Task: estimate the r²SCAN result for Y4Ga2O [I4/mmm, no. 139].
Answer: middle principal plasma frequency normalised by the highest 0.77, solar absorptance αs (flat surface) 48 %, visible light transmittance of a film 10 nm thick 35 %, −ε′/ε″ (633 nm) 0.00, 633 nm reflectivity 48 % and polarization contrast in reflectance at 633 nm 1 points

Q: What does r²SCAN give for tetragonal pentamolybdenum trisilicide [I4/mcm, no. 140]?
A: The middle principal plasma frequency normalised by the highest is 1, the solar absorptance αs (flat surface) is 38 %, the visible light transmittance of a film 200 nm thick is 0.00 %, the −ε′/ε″ (555 nm) is 0.00, the 555 nm reflectivity is 52 % and the polarization contrast in reflectance at 555 nm is 2 points.

Task: estimate the r²SCAN result for ZrCoSn [P-62m, no. 189].
Answer: middle principal plasma frequency normalised by the highest 0.30, solar absorptance αs (flat surface) 46 %, visible light transmittance of a film 200 nm thick 0.00 %, −ε′/ε″ (555 nm) 0.00, 555 nm reflectivity 54 % and polarization contrast in reflectance at 555 nm 4 points

Q: What does r²SCAN give for tin ditelluride [P-3m1, no. 164]?
A: The middle principal plasma frequency normalised by the highest is 0.84, the solar absorptance αs (flat surface) is 26 %, the visible light transmittance of a film 10 nm thick is 38 %, the −ε′/ε″ (633 nm) is 1.95, the 633 nm reflectivity is 83 % and the polarization contrast in reflectance at 633 nm is 7 points.

Q: What does r²SCAN give for Pd8Te [I4/mmm, no. 139]?
A: The middle principal plasma frequency normalised by the highest is 0.91, the solar absorptance αs (flat surface) is 29 %, the visible light transmittance of a film 10 nm thick is 24 %, the −ε′/ε″ (800 nm) is 0.75, the 800 nm reflectivity is 75 % and the polarization contrast in reflectance at 800 nm is 0 points.

Q: What does r²SCAN give for LiNiZn3 [Cmcm, no. 63]?
A: The middle principal plasma frequency normalised by the highest is 0.95, the solar absorptance αs (flat surface) is 28 %, the visible light transmittance of a film 200 nm thick is 0.00 %, the −ε′/ε″ (555 nm) is 0.22, the 555 nm reflectivity is 52 % and the polarization contrast in reflectance at 555 nm is 6 points.

Q: What does r²SCAN give for Ba7Al13 [P-3m1]?
A: The middle principal plasma frequency normalised by the highest is 1, the solar absorptance αs (flat surface) is 41 %, the visible light transmittance of a film 10 nm thick is 21 %, the −ε′/ε″ (800 nm) is 0.16, the 800 nm reflectivity is 59 % and the polarization contrast in reflectance at 800 nm is 4 points.

Task: estimate the r²SCAN result for HfWSi [Pnma, no. 62].
Answer: middle principal plasma frequency normalised by the highest 0.88, solar absorptance αs (flat surface) 45 %, visible light transmittance of a film 200 nm thick 0.00 %, −ε′/ε″ (555 nm) 0.00, 555 nm reflectivity 50 % and polarization contrast in reflectance at 555 nm 2 points

Task: estimate the r²SCAN result for CaRh6As4 [P-6m2].
Answer: middle principal plasma frequency normalised by the highest 1, solar absorptance αs (flat surface) 48 %, visible light transmittance of a film 10 nm thick 21 %, −ε′/ε″ (633 nm) 0.00, 633 nm reflectivity 50 % and polarization contrast in reflectance at 633 nm 4 points

Task: estimate the r²SCAN result for NaCl-type lanthanum monotelluride.
Answer: middle principal plasma frequency normalised by the highest 1, solar absorptance αs (flat surface) 52 %, visible light transmittance of a film 10 nm thick 73 %, −ε′/ε″ (633 nm) 0.13, 633 nm reflectivity 33 % and polarization contrast in reflectance at 633 nm 0 points

Task: estimate the r²SCAN result for Hf4Se [I-42d, no. 122] (remark: only rough, in a semimetal).
Answer: middle principal plasma frequency normalised by the highest 0.66

Task: estimate the r²SCAN result for HfPd2Cd [Fm-3m, no. 225].
Answer: middle principal plasma frequency normalised by the highest 1, solar absorptance αs (flat surface) 38 %, visible light transmittance of a film 10 nm thick 54 %, −ε′/ε″ (800 nm) 2.314, 800 nm reflectivity 82 % and polarization contrast in reflectance at 800 nm 0 points

Task: estimate the r²SCAN result for Zr2Se2S [C2/m, no. 12].
Answer: middle principal plasma frequency normalised by the highest 0.99, solar absorptance αs (flat surface) 55 %, visible light transmittance of a film 10 nm thick 65 %, −ε′/ε″ (633 nm) 0.00, 633 nm reflectivity 29 % and polarization contrast in reflectance at 633 nm 6 points

Q: What does r²SCAN give for Fe4Ni [Fmmm, no. 69]?
A: The middle principal plasma frequency normalised by the highest is 0.99, the solar absorptance αs (flat surface) is 36 %, the visible light transmittance of a film 10 nm thick is 24 %, the −ε′/ε″ (633 nm) is 0.14, the 633 nm reflectivity is 56 % and the polarization contrast in reflectance at 633 nm is 4 points.

Q: What does r²SCAN give for Lu11Sn10 [I4/mmm, no. 139]?
A: The middle principal plasma frequency normalised by the highest is 1, the solar absorptance αs (flat surface) is 47 %, the visible light transmittance of a film 10 nm thick is 22 %, the −ε′/ε″ (633 nm) is 0.00, the 633 nm reflectivity is 51 % and the polarization contrast in reflectance at 633 nm is 8 points.

Task: estimate the r²SCAN result for dinickel silicide [Pnma, no. 62].
Answer: middle principal plasma frequency normalised by the highest 0.97, solar absorptance αs (flat surface) 44 %, visible light transmittance of a film 200 nm thick 0.00 %, −ε′/ε″ (555 nm) 0.07, 555 nm reflectivity 51 % and polarization contrast in reflectance at 555 nm 4 points

Q: What does r²SCAN give for Cu7Al [Fm-3m, no. 225]?
A: The middle principal plasma frequency normalised by the highest is 1, the solar absorptance αs (flat surface) is 21 %, the visible light transmittance of a film 200 nm thick is 0.00 %, the −ε′/ε″ (555 nm) is 0.94, the 555 nm reflectivity is 65 % and the polarization contrast in reflectance at 555 nm is 0 points.

Task: estimate the r²SCAN result for ErMnSi [Pnma].
Answer: middle principal plasma frequency normalised by the highest 0.86, solar absorptance αs (flat surface) 50 %, visible light transmittance of a film 10 nm thick 29 %, −ε′/ε″ (633 nm) 0.00, 633 nm reflectivity 44 % and polarization contrast in reflectance at 633 nm 4 points

Task: estimate the r²SCAN+rVV10 result for HfSe5 [Cmcm, no. 63] (remark: only rough, in a semimetal).
Answer: middle principal plasma frequency normalised by the highest 0.74

Q: What does r²SCAN give for Heusler Fe2TiGa?
A: The middle principal plasma frequency normalised by the highest is 1, the solar absorptance αs (flat surface) is 44 %, the visible light transmittance of a film 200 nm thick is 0.00 %, the −ε′/ε″ (555 nm) is 0.04, the 555 nm reflectivity is 53 % and the polarization contrast in reflectance at 555 nm is 0 points.

Q: What does r²SCAN give for Ta5Mo4Fe [P4/mmm, no. 123]?
A: The middle principal plasma frequency normalised by the highest is 1, the solar absorptance αs (flat surface) is 35 %, the visible light transmittance of a film 10 nm thick is 23 %, the −ε′/ε″ (633 nm) is 0.09, the 633 nm reflectivity is 55 % and the polarization contrast in reflectance at 633 nm is 1 points.

Q: What does r²SCAN+rVV10 give for HgCd4O5 [I4/m, no. 87] (remark: only rough, in a semimetal)?
A: The middle principal plasma frequency normalised by the highest is 0.85.

Q: What does r²SCAN+rVV10 give for Hg4Te3Se [P-4m2, no. 115] (remark: only rough, in a semimetal)?
A: The middle principal plasma frequency normalised by the highest is 1.

Task: estimate the r²SCAN result for La2InGe2 [P4/mbm, no. 127].
Answer: middle principal plasma frequency normalised by the highest 0.70, solar absorptance αs (flat surface) 45 %, visible light transmittance of a film 200 nm thick 0.00 %, −ε′/ε″ (555 nm) 0.03, 555 nm reflectivity 55 % and polarization contrast in reflectance at 555 nm 11 points

Q: What does r²SCAN give for YWC2 [Pnma, no. 62]?
A: The middle principal plasma frequency normalised by the highest is 0.88, the solar absorptance αs (flat surface) is 50 %, the visible light transmittance of a film 200 nm thick is 0.00 %, the −ε′/ε″ (555 nm) is 0.00, the 555 nm reflectivity is 47 % and the polarization contrast in reflectance at 555 nm is 6 points.

Task: estimate the r²SCAN+rVV10 result for Sn5SbTe4 [I4/mmm, no. 139].
Answer: middle principal plasma frequency normalised by the highest 1, solar absorptance αs (flat surface) 29 %, visible light transmittance of a film 200 nm thick 0.00 %, −ε′/ε″ (555 nm) 0.73, 555 nm reflectivity 73 % and polarization contrast in reflectance at 555 nm 1 points

Task: estimate the r²SCAN result for L10 MnIr.
Answer: middle principal plasma frequency normalised by the highest 1, solar absorptance αs (flat surface) 38 %, visible light transmittance of a film 10 nm thick 8 %, −ε′/ε″ (300 nm) 0.86, 300 nm reflectivity 67 % and polarization contrast in reflectance at 300 nm 1 points

Task: estimate the r²SCAN result for InGe2Te3 [Immm, no. 71].
Answer: middle principal plasma frequency normalised by the highest 0.78, solar absorptance αs (flat surface) 32 %, visible light transmittance of a film 200 nm thick 0.00 %, −ε′/ε″ (555 nm) 0.50, 555 nm reflectivity 71 % and polarization contrast in reflectance at 555 nm 2 points

Task: estimate the r²SCAN result for Mg13Ir3 [R-3c, no. 167].
Answer: middle principal plasma frequency normalised by the highest 0.96, solar absorptance αs (flat surface) 36 %, visible light transmittance of a film 10 nm thick 29 %, −ε′/ε″ (633 nm) 0.08, 633 nm reflectivity 50 % and polarization contrast in reflectance at 633 nm 8 points

Task: estimate the r²SCAN result for Ti5CN4 [R-3m, no. 166].
Answer: middle principal plasma frequency normalised by the highest 1, solar absorptance αs (flat surface) 34 %, visible light transmittance of a film 10 nm thick 66 %, −ε′/ε″ (633 nm) 1.17, 633 nm reflectivity 59 % and polarization contrast in reflectance at 633 nm 9 points

Task: estimate the r²SCAN+rVV10 result for Nd2InGa2 [P4/mbm, no. 127].
Answer: middle principal plasma frequency normalised by the highest 1, solar absorptance αs (flat surface) 45 %, visible light transmittance of a film 10 nm thick 20 %, −ε′/ε″ (633 nm) 0.00, 633 nm reflectivity 51 % and polarization contrast in reflectance at 633 nm 15 points

Q: What does r²SCAN give for TiNbCu [P4/nmm, no. 129]?
A: The middle principal plasma frequency normalised by the highest is 1, the solar absorptance αs (flat surface) is 37 %, the visible light transmittance of a film 10 nm thick is 19 %, the −ε′/ε″ (633 nm) is 0.20, the 633 nm reflectivity is 62 % and the polarization contrast in reflectance at 633 nm is 7 points.